According to DFT-r2SCAN, cubic SrGeO₃ has a ρ of 6.29 g/cm3, a decomposition energy ΔE_d (compound minus competing phases) of 84 meV/atom and an atomization energy per atom of 5.28 eV atom⁻¹. Experimentally, SrGeO3 (triclinic, P-1) has a density of 4.47 g/cm³ (direct density measurement).

At the DFT-r2SCAN level, LiNbO3-type MgTiO₃ (space group R3c) shows a ρ of 3.92 g/cm3, a decomposition energy ΔE_d (compound minus competing phases) of 21 meV/atom and an atomization energy per atom of 6.20 eV atom⁻¹. When MgTiO3 (rhombohedral, R-3) is measured, the density is 3.84 g/cm³.